Calculated properties

bare W(110), reaction C4H7O* → C3H7* + CO* at a full inhibitor layer of butanoic acid (bound by nPrCOOH → C4H7O* + O* + ½ H2; 4.0 per nm²), 1.48 nm² cell / r²SCAN+rVV10 / C-C distance at the transition state, for a bond that the reaction breaks 2.18 Å / lower bound on the imaginary frequency of the transition state 258 cm⁻¹ / ΔZPE‡ -0.05 eV